First-principles data

r2SCAN gives NiPt₃Si₄ (Pm) a density ρ of 10.97 g/cc, an energy relative to the most stable decomposition products of 4 meV atom⁻¹, a cohesive energy per atom of 5.68 eV per atom and a density of states at the Fermi level of 0.26 per eV per atom. r2SCAN gives MgZr6Ga (Fm-3m) a density ρ of 6.22 g/cc, a cohesive energy per atom of 4.99 eV per atom and a density of states at the Fermi level of 0.903 per eV per atom.